Calculated properties

## (H3O)I·H2O in P1, triclinic
optB86b-vdW results
net spin moment: 0.00 μB per atom

## Ti2Ru4GeSi in P4/mmm, tetragonal
DFT-r2SCAN results
net spin moment: 0.00 μB per atom

## Re(PO4)F in P-1, triclinic
r²SCAN+rVV10 results
net spin moment: 0.00 μB per atom

## CaRuP in P4/nmm, tetragonal
DFT-r2SCAN results
net spin moment: 0.00 μB per atom

## Ca2Pt9B6 in P6/mmm, hexagonal
DFT-r2SCAN results
net spin moment: 0.00 μB per atom

## pyrite-type PtAs2
DFT-r2SCAN results
net spin moment: 0.00 μB per atom

## RuSeS in Pmn2_1, orthorhombic
DFT-r2SCAN results
net spin moment: 0.00 μB per atom

## AlPO4 in Imm2, orthorhombic
DFT-PBE results
net spin moment: 0.00 μB per atom

## CsKHfF6 in P3m1, trigonal
DFT-HSE06 results
net spin moment: 0.00 μB per atom

## zinc blende GaN in F-43m, cubic
DFT-PBE results
net spin moment: 0.00 μB per atom

## Hf5TaTe2S in Amm2
DFT-PBE results
net spin moment: 0.00 μB per atom

## La9Ni2Sb3As6 in P-3m1, trigonal
DFT-r2SCAN results
net spin moment: 0.00 μB per atom

## orthorhombic NdMnO3
r²SCAN+U results
remark: 4f moments left out
net spin moment: 0.80 μB per atom

## LuOsIrB2 in C2/c, monoclinic
DFT-r2SCAN results
net spin moment: 0.00 μB per atom

## Ba4CuO6 in I4/mmm, tetragonal
DFT-r2SCAN results
net spin moment: 0.00 μB per atom

## PaCl4 in I4_1/amd, tetragonal
r²SCAN+rVV10 results
net spin moment: 0.00 μB per atom